Calculated properties

MoCr7 in I4/mmm / PBEsol+SOC / near-Fermi-level density of states (DOS, window half-width ≈ 0.2 eV): 0.748 states/eV per atom
calcium lanthanum zinc arsenide CaLaZn2As2 in No. 164 / HSE06 (remark: doubtful: the average over energy may be far from the value at the Fermi level itself, and can even change the other way) / near-Fermi-level density of states (DOS, window half-width ≈ 0.2 eV): 0.409 states/eV per atom
CuGaC4P3N in R3m / HSE06 / calculated band-gap energy: 4.06 eV
TiNbMoPt in F-43m, on the lattice of TiNbMoCo / BEEF-vdW / lowest optical-branch frequency at the BZ center (negative for an imaginary mode): 173.8 cm^-1
AgGa3As2Te2 in P-4m2 / PET-OMat-S (machine-learned potential) (remark: without LO-TO splitting) / highest Γ-point phonon frequency: 244 cm^-1
GeS2 (germanium(IV) sulfide) in No. 152 / HSE06 / a: 5.913 Å / lattice parameter c: 7.010 Å / ρ: 3.209 g cm⁻³ / mean nearest-neighbour distance: 2.227 Å / shortest bond length from Ge to its first coordination sphere: 2.227 Å / longest Ge–neighbour distance in the first coordination sphere: 2.239 Å [observed: GeS2 (phase not stated): density 2.94 g/cm³ (287 K)]
titanium gallium silicide TiGaSi in No. 63, under 9 GPa / HISS / calculated band-gap energy: 0.00 eV
hafnium ruthenium telluride HfRuTe in No. 216 / PET-MAD-S 1.6 (machine-learned potential) / mean atomic volume: 20.5 Å³/atom
V3Au2 in I4/mmm / r2SCAN / ΔH_f: -0.10 eV/atom
Al3 N1 P1 Sb1 in No. 156 / MS1 (remark: doubtful) / near-Fermi-level density of states (DOS, window half-width ≈ 0.2 eV): 0.187 states/eV per atom
cesium gold phosphide Cs3Au3P2 in No. 166 / PBEsol / elastic stiffness c13: 19.78 GPa / elastic stiffness c33: 52.03 GPa / elastic stiffness c44: 6.46 GPa / ν_H: 0.357 / longitudinal sound speed in the polycrystalline material: 2.095 km/s / polycrystalline shear wave velocity: 0.987 km/s
Co4Cu5 intermetallic in No. 139 / PBEsol / lowest optical-branch frequency at the BZ center (negative for an imaginary mode): 159.2 cm^-1